Simulation summary

DFT-HSE06 run on CaNi₂AlGa (F222) finished: computed E_g = 0.0 eV